DFT results

crystal & space group & case & functional & result \\
\hline
HfTiAsB & P6$_3$mc & - & LDA (VWN) & N(E) within ~0.2 eV of E$_F$ 0.336 states/eV per atom \\
Mg$_4$Nb$_2$S$_9$ & P6$_3$/m & - & MACE-MPA-0+D3(BJ) (machine-learned potential) & frequency of the lowest Γ-point optical mode (negative values denote imaginary frequencies) -151.0 1/cm \\
Gd4SnPTe2 & P2/m & P2/m order with 46% unlike pairs & HSE06 & net spin moment 3.56 Bohr magnetons per atom \\
BaMg2Au2 & I4/mmm & - & r²SCAN & E$_{form}$ -0.66 eV atom⁻¹ \\